1. L12 VRh3, -1.2% uniaxial strain along [001]: SCAN density of electronic states g(E) within roughly 0.2 eV on either side of the Fermi level 0.517 states/eV per atom, average vF 5.261 10⁵ m/s, E_strain 1.108 meV per atom, uniaxial stress (tension positive) -4.504 GPa
2. cubic MgAgPdZn in F-43m, on the lattice of MgRhPdZn: r2SCAN-L density of electronic states g(E) within roughly 0.2 eV on either side of the Fermi level 0.308 states/eV per atom, average vF 11.28 10⁵ m/s